MACE-MPA-0+D3(BJ) (machine-learned potential) run on Sb₄S₃Te₃ in P2/m, two-dimensional (2D) nanosheet, 1L nanosheet finished: enthalpy of formation = -0.1 eV/atom
PBEsol run on (1 1 0)-oriented ZrFeRhGa surface in F-43m, 6.5-Å-thick slab (remark: doubtful) finished: surface energy γ = 2.1 J m-2